Simulation summary

| compound | system | theory | remark | substitution energy E_sub [eV] |
|---|---|---|---|---|
| r-TiAl2 | Sn substituting for Ti (Sn_Ti), 1 in 8 | r2SCAN+SOC | doubtful: it includes the strain energy of another functional's geometry | 2.98 |